DFT results

Calculations on a Ge dangling bond (backed by three Ge) near the interface of GeO2 on Ge(001) (1.4 Å into the Ge from interface 2) with hybrid DFT (HSE06) (remark: one site in one model; this method failed its lab check on Si and SiC) yield an unrelaxed charge transition level (0 → -1, initial-state geometry) with respect to the valence band top of Ge of 0.44 eV, a lattice relaxation energy following the vertical 0 → -1 transition of 0.32 eV and a 1D configuration coordinate offset ΔQ, charge states 0/-1 of 4.3 amu^½ Å.